Computed values

* LaAg2Au2 (Immm): HSE06 (remark: doubtful: the cell and its end members may not have kept one structure) energy of mixing from LaAu4 and LaAg4 in the I4/mmm structure -38.39 meV/atom